Formula; Symmetry; System; Method; Remark; Result
am-HfO2 with a surface OH concentration of 6.7 per nm²; -; "surface Hf atom (bonded to 6 O, and to C of the adsorbate; 3.3 Å below the adsorbate-free surface's top heavy atom) beside intact adsorbed CO, θ = 0.84 nm⁻²"; r2SCAN ΔSCF on r2SCAN+rVV10 geometries; "its lab check passed, but had no case like this; one small patch, and a learned potential made the glass; its calibration, in a metal, may not carry over; less sure for a transition metal in a compound"; Hf 4f7/2 XPS binding energy referred to the vacuum level of the surface before adsorption and calibrated to a single measured peak 20.81 eV
non-crystalline Si3N4 with 4.3 surface NH2 and 4.3 surface NH per square nanometer; -; "reaction N-H* + HfCl4 → N-HfCl3* + HCl at a full inhibitor layer of dichlorodimethylsilane (bound by SiMe2Cl2 + H* → SiC2H6Cl* + HCl; 2.6 per nm²), at a gas pressure of 10 Pa, in a 1.16 nm² simulation cell"; transition-state theory on ωB97M-V//r2SCAN+rVV10; "not checked against measurements; its edge-sharing tetrahedra may be unusually reactive; one patch of a glass that a learned potential made; the slab has a lower form; with estimated vibrations"; "Arrhenius activation energy for reaction from the adsorbed state (250 °C) 1.32 eV; common logarithm of the forward reaction rate coefficient (per second, from the adsorbed state) at 250 °C 0.4; log10 of the rate constant of the reverse reaction in s⁻¹ at 250 °C 3.2; log10 of the reaction probability at 250 °C -11.4"
clean W(110) surface; -; "reaction [C4H10O3P]H* + MoCl5 → [C4H10O3P]MoCl4* + HCl at a full inhibitor layer of butylphosphonic acid (bound by BuPO3H2 → PC4H10O3* + ½ H2; 5.4 per nm²), at a gas pressure of 10 Pa, in a 1.48 nm² simulation cell"; transition-state theory on rev-vdW-DF2//r2SCAN+rVV10; "not checked against measurements; each molecule is taken to wait as the bound ion; from a constrained structure, not a true saddle; with estimated vibrations"; log10 of the reaction probability at 400 °C -14.3
reaction Mo(acac)* → Mo(CH3C(O)CC(CH3)O)* + H* on Mo(110); -; acac: acetylacetonate; r2SCAN+rVV10//rev-vdW-DF2; the same calculation in rev-vdW-DF2 missed its lab check; transition-state energy relative to the adsorbed reactant 0.60 eV
gaseous Y(SiH3)Cl2; -; name: dichloro(silyl)yttrium; ωB97M-V//ωB97X-D3(BJ); -; "cation relaxation energy (E_relaxed − E_neutral geometry) -0.77 eV; ΔE_relax (anion, neutral geometry → anion geometry) -0.13 eV"
am-SiO2 with a surface OH concentration of 4.1 per nm²; -; "surface O atom (bonded to H and Si, and to Al of the adsorbate; donating an H bond to O; 0.5 Å below the adsorbate-free surface's top heavy atom) beside the adsorbed product of the step O-H* + AlCl3 → O-AlCl2* + HCl, θ = 0.69 nm⁻²"; HSE06 ΔSCF on r2SCAN+rVV10 geometries; "its lab check passed, but had no case like this; one small patch, and a learned potential made the glass; the surface is metastable, as it has a lower form; the product may have lower forms"; "O 1s XPS binding energy referred to the vacuum level of the surface before adsorption and calibrated to a single measured peak 539.60 eV; O 1s binding energy shift relative to the substrate peak 1.43 eV"
Rh; Fm-3m, #225; randomly distributed N interstitials, defect-to-lattice-site ratio 5.8:100, frozen ions, orientationally averaged; r2SCAN + Kubo-Greenwood on PBEsol geometries; not checked against measurements; "residual electrical resistivity 12.2 micro-ohm cm; specific residual resistivity of the defects ρ_0/c 2.1 μΩ cm per % of sites"
CCHCH2CC* → CCHCHCC* + H* on Ru(0001); -; -; optB88-vdW//rev-vdW-DF2; the same calculation in rev-vdW-DF2 missed its lab check; transition-state energy relative to the adsorbed reactant 0.91 eV
gaseous BCl2(OSiH3); -; name: dichloro(siloxy)borane; CCSD(T)//ωB97X-D3(BJ); not checked against measurements; "vertical IE 11.65 eV; adiabatic ionization potential 10.79 eV"
amorphous In-Ga-Zn oxide (In:Ga:Zn = 1:1:4); -; "O atom (bonded to 1 Ga and 3 Zn; 3.69 Å from the defect) at an O vacancy (charge 0; the missing O was bonded to 1 In, 1 Ga and 1 Zn; nearest metals In at 1.9 Å, Zn at 2.0 Å, Ga at 2.0 Å, Zn at 3.2 Å and Zn at 3.3 Å)"; r2SCAN; "such values missed their lab check; a learned potential made the glass; it may ionize in a larger cell; the sign means little, as η is near 1"; "nuclear quadrupole coupling constant C_Q of ¹⁷O 2.23 MHz; EFG asymmetry parameter η 0.98"
H interstitial in amorphous In-Ga-Zn-O (In:Ga:Zn = 2:1:1); -; Δμ = 0 relative to ½H2, E_F = CBM, sample 2 with 171 atoms; HSE06 (relaxed in HSE06); "a learned potential made the glass; not checked against measurements"; "formation energy of the most favorable site in the +1 charge state -1.03 eV; minimum formation energy across sites in the -1 charge state, excluding non-hydride configurations at -1 0.67 eV; formation energy E_f at the most favorable site for OH with two neighboring trapped electrons at charge -1 -0.26 eV"
cleavage of hydrogen from surface-bound CH2NH2, with CHNH2 and H both staying adsorbed, on tetragonal MoSi2(112) terminated by silicon; -; -; harmonic transition-state theory on r2SCAN+rVV10//rev-vdW-DF2; the same calculation in rev-vdW-DF2 missed its lab check on barriers; "log10 of the forward rate constant in s⁻¹ at 200 °C -2.0; log10 of the forward rate constant in s⁻¹ at 300 °C 0.5; log10 of the forward rate constant in s⁻¹ at 400 °C 2.3"
homogeneous gas reaction GeCl2 + H → GeCl + HCl (abstraction by H); -; -; ωB97M-V//ωB97X-D3(BJ); -; "Δ_rH(298 K) -25.6 kJ/mol; ΔG_rxn (100 °C, 1 bar) -34.0 kJ/mol; ΔG_rxn (200 °C, 1 bar) -36.0 kJ/mol; ΔG_rxn (300 °C, 1 bar) -37.8 kJ/mol; ΔG_rxn (400 °C, 1 bar) -39.3 kJ/mol"
substitutional strontium at the Hf site in the 180° polarization domain wall lying on (010) in Pca2_1 HfO2; -; sign-flipped tetragonal distortion, zero polar-layer shift, Pbca-like at the wall, q = -2, defect at x = 0, y = 0, z = 0 of the nonpolar parent cell, areal density 1/(53 Å²) on the wall; PBEsol on r2SCAN+rVV10 geometries; "not checked against measurements; uncorrected for its images' field, which can attract the wall"; "trapping energy of the defect at the domain wall, positive if attractive 0.098 eV; abs(ΔE) between the two domains 0.000 eV"
clean TiN(100); -; "C atom (bonded to O and Ru, and to Ti of the surface; one of 2 alike) of intact adsorbed tricarbonyl(2,3-dimethylbutadiene)ruthenium, θ = 0.86 nm⁻²"; RPBE ΔSCF on r2SCAN+rVV10 geometries; its lab check passed, but had no case like this; C 1s core-electron binding energy (CEBE) from E_F on a scale anchored to one measured line 285.39 eV
an O vacancy in amorphous In-Zn oxide (In:Zn = 1:2); -; -; HSE06 (relaxed in HSE06); "a learned potential made the glass; not checked against measurements"; σ(E_m) for long-range migration from the deepest site, over samples, q = +2 0.11 eV
(Be, Zr)-codoped w-GaN with Be on 16.7% and Zr on 16.7% of cation sites; -; zero pressure, one Ga32Be8Zr8N48 SQS; r2SCAN+rVV10; -; "(Z*_11 + Z*_22)/2 of N, mean, with axis 3 along c -2.75 e; average cc component of the Born effective charge tensor of N -2.94 e"
gaseous PtBr⁻; -; singlet, anion of: platinum monobromide; ωB97X-D3(BJ); -; Pt-Br internuclear distance 2.334 Å
adsorbed CH3N(CH3)CH2CN(CH2)CH3 on Si-terminated NiSi2(111); -; -; r2SCAN+rVV10//rev-vdW-DF2; the same calculation in rev-vdW-DF2 missed its lab check; ΔE_f (vs. CH4(g), NH3(g), H2(g)) 5.87 eV
tetragonal (P42/nmc) ZrO2 with Ce on 6.25% of the cation sites; -; clamped to the polar phase's (111) plane at +2% biaxial strain, in its own lowest orientation, one quasi-random Zr30Ce2O64 cell; r2SCAN+rVV10; "this method missed its lab check; the tetragonal cell is distorted, and is tetragonal only on average"; energy difference from the polar Pca2_1 film, E − E_film(Pca2_1) 9.9 meV per formula unit
non-crystalline In–Ga–Zn oxide with [In]:[Ga]:[Zn] = 5:1:3; -; In atom (bonded to 6 O at 2.12 to 2.21 Å), sample 1, generated by quenching, no defect introduced; r2SCAN with semicore states; "such values missed their lab check, which had only other elements; a learned potential made the glass"; ¹¹⁵In quadrupolar coupling constant C_Q -192 MHz
gas-phase dissociative ionization e⁻ + Ru(allyl)Cl(CO) → Ru(allyl)Cl + CO⁺ + 2 e⁻; -; -; ωB97M-V//ωB97X-D3(BJ); not checked against measurements; thermochemical reaction threshold ΔE(0 K) 15.96 eV
interstitial H near the interface of amorphous HfO2 on amorphous SiO2; -; 0.4 Å into the amorphous SiO2 from interface 2, bonded to 1 O at charge +1, bonded to 1 Si at charge -1; HISS; "one site in one model; not converged with the cell's size; its depth differs with its charge; the same calculation in HSE06 missed its lab check"; (+1/-1) charge transition level above the VBM of amorphous HfO2 4.29 eV
monoclinic Ga2O3; -; As_O, charge 0, spin 1/2, on the O site with 3 Ga at a mean 1.91 Å, about Cs symmetry, nucleus: Ga with 3 O at 1.83 to 1.84 Å and 1 As at 2.26 Å, 2.26 Å from the atom with the most spin; HSE06; "this charge is never the stable one; the isotropic part lacks core polarization"; "⁶⁹Ga isotropic hyperfine coupling -57.6 MHz; Ga-69 dipolar hyperfine constant A_dip (A∥ = A_iso + 2A_dip) 3.76 MHz"
low-density a-InGaZnO4 (ρ = 5.24 g/cm³); -; "O atom (neighbours Ga at 1.85 Å (which has 4 O), Zn at 1.91 Å (3 O), Zn at 2.06 Å (4 O), Zn at 2.08 Å (3 O); 3.04 Å from the defect) at an O vacancy (charge 0; the missing O was bonded to 1 Ga and 3 Zn; nearest metals Ga at 1.6 Å, Zn at 1.7 Å, Zn at 2.5 Å, Zn at 2.6 Å and Zn at 3.7 Å)"; HSE06 on r2SCAN geometries; "such values missed their lab check; a learned potential made the glass"; "nuclear quadrupole coupling constant C_Q of ¹⁷O 2.52 MHz; EFG asymmetry parameter η 0.77"
Al(111) whose terrace holds 3.6 H atoms per nm²; -; etch step *AlH + *H → AlH2(g) (the Al is an adatom, and takes H from the terrace), 1.10 nm² supercell; RPBE//r2SCAN+rVV10; not checked against measurements; ΔE to the adsorbed final state, prior to desorption -0.73 eV
Al4Mo; Cm, #8; after r2SCAN structural relaxation, unit cell with c < a < b; HSE06; -; mean Fermi velocity v_F 3.58 ×10⁵ m/s
Si(111) with a monolayer of H (one on each outermost Si atom); -; etch step (*Si)SiF3 + HCl(g) → *SiH + SiClF3(g) (HCl breaking the last Si-Si back bond), cell area 1.15 nm²; r2SCAN+rVV10; this method missed its lab check on barriers; "E_a (from the adsorbed state) 1.58 eV; transition-state energy relative to the separated reactants 1.40 eV; transition-state energy relative to the adsorbed products 2.26 eV; maximum energy increase from any state to any later state along the reaction path, counting desorption 1.58 eV"
a-SiO2/β-Ga2O3(-201); -; "O atom (bonded to 2 Si at 1.62 to 1.64 Å with an angle of 154°; 6.2 Å into the amorphous SiO2 from the interface) in a stack"; r2SCAN ΔSCF on HSE06 geometries; "atoms' shifts narrowly missed their lab check; one small model of the interface; includes this model's interface dipole"; O 1s CLS vs. the average BE in the β-Ga2O3 interior 1.61 eV
2H-MoSe2; P63/mmc, #194; H_i; HSE06; "a charge may not be stable; not checked against measurements"; "acceptor level (0/−) above E_v 1.41 eV; acceptor level (0/−) below E_c 0.00 eV"
hydrogenated amorphous silicon, with 10% H (modelled as H12Si108); -; one H2 molecule; r2SCAN+rVV10; "not checked against measurements; a learned potential made the glass"; "ΔE_sol (free gas → lowest-energy site, negative if exothermic, median over 5 cells) -0.01 eV; solution energy E_sol including ZPE at the lowest-energy site (vs. the free gas, negative = bound, median of 5 cells) 0.05 eV"
B1 TiC; -; V_C-mediated O_C diffusion, path: the lowest for long-range travel; PBEsol; "a rival form or path lies close; not checked against measurements"; "migration volume ΔV_m = ∂E_m/∂P 5.0 Å3; minimum ∂E_m/∂ε_biax over orientations, (001) plane, tensile strain positive -184 meV/%; biaxial strain sensitivity of the activation energy for migration, (001) plane, tension positive, signed maximum over orientations -95 meV/%; minimum strain derivative of the migration barrier over orientations, uniaxial stress along [100] (tensile strain positive) -80 meV/%; (∂E_m/∂ε)_max over orientations, uniaxial stress along [100], tension positive -8 meV/%"